Computed values

cubic TlSbO₃ (Fd-3m, cubic); r²SCAN; density ρ: 8.32 g/cm³; energy above the convex hull of competing phases: 74 meV atom⁻¹; atomization energy per atom: 3.95 eV atom⁻¹
EuNiIn2 (Cmcm); GGA-PBE; density ρ: 8.10 g/cm³; energy above the convex hull of competing phases: -2 meV atom⁻¹; atomization energy per atom: 3.23 eV atom⁻¹; Fermi-level density of states: 0.83 per eV per atom
cubic SbSI (F-43m, cubic); r²SCAN; density ρ: 4.32 g/cm³; energy above the convex hull of competing phases: 37 meV atom⁻¹; atomization energy per atom: 2.58 eV atom⁻¹ [observed: SbSI (phase not stated): density = 5250 kg/m³ (273 K)]
trigonal TiMnN₂ (P3m1, trigonal); r²SCAN; density ρ: 5.11 g/cm³; energy above the convex hull of competing phases: 40 meV atom⁻¹; atomization energy per atom: 5.60 eV atom⁻¹
tetragonal AuAgF₆ (I4₁/acd, tetragonal); r²SCAN+rVV10; density ρ: 6.60 g/cm³; energy above the convex hull of competing phases: 13 meV atom⁻¹; atomization energy per atom: 2.74 eV atom⁻¹
rhombohedral Al₅In₃Be₄S₁₆ (R-3m, rhombohedral); r²SCAN; density ρ: 3.44 g/cm³; energy above the convex hull of competing phases: 73 meV atom⁻¹; atomization energy per atom: 4.17 eV atom⁻¹
orthorhombic CoMgSi (Imma, orthorhombic); r²SCAN; density ρ: 4.64 g/cm³; atomization energy per atom: 3.95 eV atom⁻¹; Fermi-level density of states: 0.377 per eV per atom
trigonal LiNaF₂ (P-3m1, trigonal); r²SCAN; density ρ: 2.81 g/cm³; energy above the convex hull of competing phases: 85 meV atom⁻¹; atomization energy per atom: 4.08 eV atom⁻¹
Y2ZrO4S (R-3m); r²SCAN; density ρ: 5.30 g/cm³; energy above the convex hull of competing phases: 51 meV atom⁻¹; atomization energy per atom: 7.08 eV atom⁻¹
alpha-CrF₄; r²SCAN; density ρ: 3.33 g/cm³; energy above the convex hull of competing phases: -8 meV atom⁻¹; atomization energy per atom: 4.10 eV atom⁻¹ [observed: CrF4 (amorphous): density = 2.89 g/cm³]
tetragonal Pb₂RbCl₅ (I4/mcm, tetragonal); r²SCAN+rVV10; density ρ: 5.06 g/cm³; atomization energy per atom: 3.39 eV atom⁻¹ [observed: Pb2RbCl5 (monoclinic, P21/c): density = 5.041 g/cm³]
orthorhombic CuNiO₂H₂F₂ (Fdd2, orthorhombic); r²SCAN; density ρ: 4.69 g/cm³; energy above the convex hull of competing phases: 12 meV atom⁻¹; atomization energy per atom: 4.01 eV atom⁻¹